DFT results

Task: estimate the HSE06 hybrid DFT result for substitutional nickel on the aluminum site in AlN (charge 0, spin 3/2, about C3v symmetry, nucleus: Al with 4 N at 1.88 to 1.90 Å, 3.11 Å from the atom with the most spin, mean of 6 alike) (remark: the isotropic part lacks core polarization).
Answer: ²⁷Al Fermi contact coupling A_iso 0.63 MHz and b(²⁷Al) = (A∥ − A_iso)/2 0.59 MHz

Task: estimate the HSE06 hybrid DFT result for substitutional bismuth on the aluminum site in α-Al₂O₃ (R-3c) (charge -1, spin 1/2, about C3 symmetry, nucleus: Al with 6 O at 1.80 to 1.99 Å, 3.92 Å from the atom with the most spin, mean of 3 alike) (remark: the isotropic part lacks core polarization).
Answer: ²⁷Al Fermi contact coupling A_iso 4.17 MHz and b(²⁷Al) = (A∥ − A_iso)/2 0.51 MHz

Task: estimate the HSE06 hybrid DFT result for Al on Hf's site next to Y on Hf's site in HfZrO4 (Pc) (polar orthorhombic phase, Hf and Zr in alternate (001) planes, charge -1, spin 1/2, about C1 symmetry, nucleus: Al with 6 O at 1.90 to 2.01 Å, part of the defect, 1.9 Å from the atom with the most spin) (remark: this charge is never the stable one; the isotropic part lacks core polarization).
Answer: ²⁷Al Fermi contact coupling A_iso -30.2 MHz and b(²⁷Al) = (A∥ − A_iso)/2 0.95 MHz

Task: estimate the r²SCAN on HSE06 geometries result for a complex of substitutional beryllium on the boron site and substitutional aluminum on the boron site in h-BN (at the measured lattice, charge +1, spin 1, about C1 symmetry, nucleus: Al with 4 N at 1.77 to 2.01 Å, part of the defect, 1.79 Å from the atom with the most spin) (remark: the isotropic part lacks core polarization).
Answer: ²⁷Al Fermi contact coupling A_iso -22.7 MHz and b(²⁷Al) = (A∥ − A_iso)/2 1.76 MHz